Simulation summary

| formula | symmetry | system | functional | energy relative to the unstrained cell [meV/atom] | mean in-plane stress, positive in tension [GPa] |
|---|---|---|---|---|---|
| rhombohedral CdCl2 | #166 | biaxially strained by +1.5% in the (0001) plane | PET-OMat-S+D3(BJ) (machine-learned potential) | 2.238 | 0.924 |